Calculated properties

α-cristobalite SiO2(101) surface with 4.9 NH2 groups per nm², etch step (*O)3Si(NH2) + HF(g) + H2O(g) → (*O)3SiF + H2O(g) + NH3(g) (HF replacing NH2, with H2O as the proton's relay), 1.63 nm² cell / transition-state theory on HSE06-D3(BJ)//r2SCAN+rVV10 with a CCSD(T) cluster correction (remark: r2SCAN+rVV10 missed its lab check on barriers; the surface is metastable, as it has a lower form) / log₁₀[k(25 °C)/s⁻¹] for reaction from the adsorbed complex: -3.5 / log₁₀[k(250 °C)/s⁻¹] for reaction from the adsorbed complex: 3.1 / log₁₀[k(600 °C)/s⁻¹] for reaction from the adsorbed complex: 6.5